First-principles data

SnPtSeS3, sheet
functional: LDA
calculated E_g: 1.11 eV

Si5C(1 0 0) surface (Imm2), d_slab = 3.5 Å
functional: PBE
ionization energy: 5.19 eV